{"compound": "C2NbY2", "space_group": "P-3m1", "system": "(01-13) facet", "method": "r2SCAN+rVV10", "vacuum work function [eV]": 2.97}
{"compound": "HfN2Nb", "space_group": "R-3m", "system": "(10-14) facet", "method": "r2SCAN", "vacuum work function [eV]": 2.33}
{"compound": "hafnium sesquioxide (Hf2O3)", "space_group": "P-4m2", "system": "(100) facet", "method": "r2SCAN", "vacuum work function [eV]": 3.09}
{"compound": "GaN2Ti4", "space_group": "Cmcm", "system": "(023) facet", "method": "r2SCAN", "vacuum work function [eV]": 3.59}
{"compound": "Bi2SbTe", "space_group": "R-3m", "system": "(01-15) facet", "method": "r2SCAN+rVV10", "vacuum work function [eV]": 4.40}
{"compound": "GaNbZn2", "space_group": "Cmcm", "system": "(001) facet", "method": "r2SCAN", "vacuum work function [eV]": 4.55}
{"compound": "B5Sc2Ti", "space_group": "Cmcm", "system": "(010) facet", "method": "r2SCAN", "vacuum work function [eV]": 3.23}
{"compound": "Ag3Cs2", "space_group": "Immm", "system": "(100) facet", "method": "PBEsol", "vacuum work function [eV]": 2.20}